Calculated properties

cyclo-[C(C(CH)(CH3))CCHC(CH3)(O)CHCH] on Ru(10-11) / rev-vdW-DF2 / q_Bader(ads): -1.39 e / ΔΦ upon adsorption (1 adsorbate per 1.59 nm²): -0.74 eV / top harmonic vibrational frequency of the adsorbed species: 3041 1/cm
CH2(ads) on Mo(111) / rev-vdW-DF2 / q_Bader(ads): -0.80 e / ΔΦ upon adsorption (1 adsorbate per 1.2 nm²): -0.04 eV / top harmonic vibrational frequency of the adsorbed species: 2933 1/cm
SiI4 adsorbed on Si0.5Ge0.5(100)-(2×1), with one H on each dimer atom, coverage 0.82 per nm², intact / r2SCAN+rVV10 (remark: one random arrangement of the alloy) / total Bader charge summed over the adsorbate atoms, net of nuclear charge: 0.02 e / E_vac(after adsorption) − E_vac(before adsorption): -0.06 eV
Co(CH2CCH2)(CO)3(ads) on Co(0001) / rev-vdW-DF2 / q_Bader(ads): -1.79 e / ΔΦ upon adsorption (1 adsorbate per 1.33 nm²): -0.10 eV / top harmonic vibrational frequency of the adsorbed species: 3096 1/cm
CF2 adsorbed on the clean Cu2O(111) surface, molecular adsorbate, areal density 0.81 nm⁻² / r2SCAN+rVV10 (remark: at best metastable, as a reacted form is lower in r2SCAN+rVV10) / total Bader charge summed over the adsorbate atoms, net of nuclear charge: -0.30 e / E_vac(after adsorption) − E_vac(before adsorption): 0.00 eV
CH2CCH on CsCl-type RuSi(110) terminated by both Ru and Si / rev-vdW-DF2 / q_Bader(ads): -1.58 e / ΔΦ upon adsorption (1 adsorbate per 0.97 nm²): -0.31 eV / top harmonic vibrational frequency of the adsorbed species: 3045 1/cm
otherwise bare (001) surface of tetragonal β-Mo2N-type W2N with adsorbed TiCl4, molecular adsorbate, areal density 0.68 nm⁻² / r2SCAN+rVV10 (remark: the surface is metastable, as it has a lower form) / total Bader charge summed over the adsorbate atoms, net of nuclear charge: -1.01 e / ΔΦ: 0.19 eV
SiH(NMe2)3 adsorbed on bare RuAl(110), coverage 1.00 per nm², intact / r2SCAN+rVV10 (remark: at best metastable, as a reacted form is lower in r2SCAN+rVV10) / total Bader charge summed over the adsorbate atoms, net of nuclear charge: 0.02 e / ΔΦ: -1.81 eV